Calculated properties

Formula, Symmetry, Case, Theory, Remark, Vacuum work function [eV]
orthorhombic Au5Ag6Sn(001), "Immm, No. 71", film 12.3 angstroms in thickness, DFT-r2SCAN, -, 4.45
La2SnO, -, "(001) surface slab, thickness ≈ 9 Å, indices referred to the ordered cell", optB88-vdW, -, 2.80
MgZn2-type YbCd2(10-10), -, film 5.1 angstroms in thickness, DFT-PBEsol, -, 3.24
MgRuGa, -, "(100) surface slab, film thickness ~10 Å, plane indexed on the ordered lattice, Zn replacing the outermost Ga atoms", DFT-HSE06, doubtful, 4.26
TiMoC, R3m, "(11-20) surface, 9.1 Å film", HISS, -, 3.29
monoclinic CoNi2Sn4(110), "C2/m, No. 12", film 11.3 angstroms in thickness, DFT-HSE06, -, 4.49
tetragonal Cu5Zn2Al(100), "I4/mmm, No. 139", film 7.4 angstroms in thickness, HSE12s, -, 4.26
monoclinic V10Co(100), "C2/m, No. 12", film 10.4 angstroms in thickness, DFT-r2SCAN, -, 3.61
tetragonal VRh3Ga2(110), "P4/mmm, No. 123", film 8.0 angstroms in thickness, DFT-r2SCAN, -, 4.74
Y2SbTe, P4/mmm, "(110) surface, 9.2 Å film", HISS+SOC, doubtful, 3.07
Nb2Se, -, "(100) surface slab, thickness of about 14 Å, with substitution of the outermost Nb by Sb", DFT-HSE06, doubtful: this k-mesh is coarse for a metal, 4.16
rhombohedral Ti2VMo2(0001), "R-3m, No. 166", film 13.5 angstroms in thickness, HSEsol, -, 3.49